First-principles data

MgGaAlSeS2Te (P1) was studied in DFT (LDA), where its calculated band gap equals 1.84 eV.
Within hybrid DFT (HSE06), Mg3Zn2O5 (magnesium zinc oxide) (I4/mmm) is found to have a calculated band gap of 4.01 eV.